Calculated properties

Formula	Case	Theory	Remark	E$_B$(C 1s) (adsorbate-free surface E$_{vac}$ = 0, calibrated to one experimental line) [eV]
clean AlN(10$\bar{1}$0) surface	C atom (in C2H6N; bonded to 3 H and N; C-N 1.45 Å; one of 2 alike) of reacted Sn(NMe2)4 (split into C4H12N2Sn (on Al and N), C2H6N (on Al and N) and C2H6N (on Al)), coverage 0.59 per nm²	PBEsol ΔSCF on r²SCAN+rVV10 geometries	its lab check passed, but had no case like this; other products may be lower	290.51
fluorinated wurtzite ZnO(10$\bar{1}$0) (F coverage 11.9 nm⁻²)	C atom (bonded to 3 H and C) of intact adsorbed acetic acid, coverage 0.75 per nm²	r²SCAN ΔSCF on r²SCAN+rVV10 geometries	its lab check passed, but had no case like this; the surface is metastable, as it has a lower form	291.50